Calculated properties

ZrV2Ga4 (I4/mmm), Sc substituting for Zr, 1 in 4
functional: MACE-MPA-0 (machine-learned potential)
substitution energy: -0.02 eV

WMoCu2Al8 (P312), Zn substitutional on Al (Zn_Al) (next to 6 Al, 3 Cu and 3 W), 1 in 24
functional: PET-OMat-S (machine-learned potential)
substitution energy: 0.46 eV

WC-type molybdenum monocarbide, Zn substitutional on Mo (Zn_Mo), 1 in 18
functional: GGA-PBEsol
substitution energy: 4.34 eV

rock-salt indium monoselenide (Fm-3m), Nb substitutional on In (Nb_In), 1 in 16
functional: r2SCAN+SOC
remark: doubtful
substitution energy: -0.01 eV

Mg2BeCdS4 (R3m), In substituting for Cd (site 1 of 2), 1 in 6
functional: SOGGA
remark: doubtful: it includes the strain energy of another functional's geometry
substitution energy: 1.23 eV

BiSb5Te9 (P3m1), Sn substitutional on Bi (Sn_Bi), 1 in 4
functional: HSE06+D3(BJ)
remark: doubtful: it includes the strain energy of another functional's geometry
substitution energy: 0.02 eV

Ti5Ga2Sn (Fmmm), Sb substitutional on Sn (Sb_Sn), 1 in 4
functional: r²SCAN
substitution energy: -0.70 eV

Pt7In (Fm-3m), Sn substitutional on In (Sn_In), 1 in 4
functional: r2SCAN+SOC
remark: doubtful: it includes the strain energy of another functional's geometry
substitution energy: 0.31 eV